Hf4Pt2In5 (space group P2/m), -0.75% biaxial strain in the (001) plane by r2SCAN → d_max from In to its first coordination shell 3.375 Å, strain perpendicular to the (001) plane 0.630 %
indium(II) sulfide (space group Pnnm, No. 58), +1.5% uniaxial strain along [100] by HSE06 → d_max from In to its first coordination shell 2.805 Å, average strain perpendicular to the loading direction -0.156 %
Cu2In2STe3 (space group C2, No. 5), +0.8% uniaxial strain along [001] by HSE06 → d_max from In to its first coordination shell 2.816 Å, average strain perpendicular to the loading direction -0.300 %
In7Pb5 (space group Pmm2, No. 25), +2.25% biaxial strain in the (001) plane by r2SCAN → d_max from In to its first coordination shell 3.719 Å, strain perpendicular to the (001) plane -3.453 %
AlCd3In2 (space group Cmmm, No. 65), -3.6% biaxial strain in the (001) plane by r2SCAN → d_max from In to its first coordination shell 3.607 Å, strain perpendicular to the (001) plane 3.925 %
Al3As3InP (space group Pmm2, No. 25), -0.8% uniaxial strain along [001] by HSE06 → d_max from In to its first coordination shell 2.598 Å, average strain perpendicular to the loading direction 0.266 %
AlIn4Mg2Sn4Zn (space group I222, No. 23), -1% biaxial strain in the (010) plane by r2SCAN → d_max from In to its first coordination shell 3.311 Å, strain perpendicular to the (010) plane 0.567 %
In2Ir (space group Fddd, No. 70), -0.75% uniaxial strain along [100] by r2SCAN (remark: doubtful: the result may have an error that comes from the set-up or the analysis) → d_max from In to its first coordination shell 3.151 Å
In2S2ScSi (space group C2/c, No. 15), at 1 GPa by r2SCAN → d_max from In to its first coordination shell 3.154 Å, volumetric strain -1.748 %
In5P3Sb2 (space group Imm2, No. 44), +1.5% biaxial strain in the (001) plane by r2SCAN → d_max from In to its first coordination shell 2.844 Å, strain perpendicular to the (001) plane -1.656 %
InPd2Pt3 (space group Fddd, No. 70) by r2SCAN → d_max from In to its first coordination shell 2.859 Å
AlAs8Ga4In3 (space group Pm, No. 6), +2% biaxial strain in the (010) plane by r2SCAN → d_max from In to its first coordination shell 2.677 Å, strain perpendicular to the (010) plane -1.121 %
Cl7InSe (space group P1, No. 1), at 4 GPa by HSE06+D3 → d_max from In to its first coordination shell 2.373 Å, volumetric strain -20.77 %
Cu4In4SSe7 (space group Imm2, No. 44), -1.2% uniaxial strain along [010] by r2SCAN → d_max from In to its first coordination shell 2.616 Å, average strain perpendicular to the loading direction 0.384 %
indium sesquioxide (space group C2/m, No. 12), +1.5% biaxial strain in the (001) plane by r2SCAN → d_max from In to its first coordination shell 2.617 Å, strain perpendicular to the (001) plane -1.485 %
In2Se3Zr (space group P2_1/m, No. 11), +2.4% biaxial strain in the (010) plane by r2SCAN+rVV10 → d_max from In to its first coordination shell 3.695 Å, strain perpendicular to the (010) plane -0.574 %
In2B3N4As (space group Imm2), +1.5% biaxial strain in the (001) plane by r2SCAN+D3(BJ) → d_max from In to its first coordination shell 2.228 Å, strain perpendicular to the (001) plane -0.968 %
BiIn2LaSe4 (space group P2/m, No. 10), +2.4% biaxial strain in the (010) plane by r2SCAN → d_max from In to its first coordination shell 3.413 Å, strain perpendicular to the (010) plane -1.548 %
GaInO3 (space group Cmc2_1, No. 36), +2% biaxial strain in the (010) plane by HSE06+D3 → d_max from In to its first coordination shell 2.252 Å, strain perpendicular to the (010) plane -2.199 %
AlBi4InSe8 (space group P2/m, No. 10), -1% uniaxial strain along [100] by r2SCAN → d_max from In to its first coordination shell 2.832 Å, average strain perpendicular to the loading direction 0.439 %
hexaindium heptasulfide (space group P2_1/m, No. 11), +1.5% biaxial strain in the (001) plane by r2SCAN → d_max from In to its first coordination shell 3.132 Å, strain perpendicular to the (001) plane -1.549 %
Au3In2Ni4 (space group C2/m, No. 12), -1% biaxial strain in the (001) plane by r2SCAN → d_max from In to its first coordination shell 2.933 Å, strain perpendicular to the (001) plane 1.158 %
Ag3GdIn3Y2 (space group Amm2, No. 38), -0.5% biaxial strain in the (001) plane by PBEsol → d_max from In to its first coordination shell 3.440 Å, strain perpendicular to the (001) plane 0.423 %
GaInS3 (space group Cmc2_1, No. 36), +1% uniaxial strain along [001] by r2SCAN+D3(BJ) → d_max from In to its first coordination shell 2.680 Å, average strain perpendicular to the loading direction -0.219 %
As3GeInZn (space group Cm, No. 8), -3% biaxial strain in the (001) plane by r2SCAN → d_max from In to its first coordination shell 2.651 Å, strain perpendicular to the (001) plane 2.404 %
Au3InSb2 (space group Cmcm, No. 63), +2% uniaxial strain along [100] by r2SCAN → d_max from In to its first coordination shell 2.887 Å, average strain perpendicular to the loading direction -0.780 %